CdMgSSe (space group P3m1), +1% uniaxial strain along [1-100]; DFT (PBE); hole mass (harmonic mean over directions): 0.412 m_e; energy relative to the unstrained cell: 0.335 meV/atom; uniaxial stress, positive in tension: 0.474 GPa
ordered Ba0.5Sr0.5ZrO3 (space group #38); DFT (PBEsol) (remark: doubtful); hole mass (harmonic mean over directions): 1.296 m_e
chalcopyrite ZnGeP2 (space group #122); r2SCAN meta-GGA; hole mass (harmonic mean over directions): 0.210 m_e; vs expt.: hole mass = 0.5 m_e (chalcopyrite)
SnSi3O8 (space group P2/m), -0.75% uniaxial strain along [001]; DFT (PBEsol); hole mass (harmonic mean over directions): 1.298 m_e; energy relative to the unstrained cell: 0.437 meV/atom; uniaxial stress, positive in tension: -1.894 GPa
ordered Ge1.5Si1.5N4 (space group #6), +3% shear deformation between [100] and [010]; DFT (PBEsol); hole mass (harmonic mean over directions): 1.209 m_e; energy relative to the unstrained cell: 2.383 meV/atom; shear stress: 2.229 GPa
ordered CuGa0.5Al0.5O2 (space group #164), -1% uniaxial deformation along [11-20]; DFT (PBEsol) (remark: doubtful); hole mass (harmonic mean over directions): 2.421 m_e
TiC2O6 (space group C222); PW91 (remark: doubtful); hole mass (harmonic mean over directions): 2.214 m_e
cubic perovskite PbSnO3; r2SCAN meta-GGA (remark: doubtful); hole mass (harmonic mean over directions): 1.432 m_e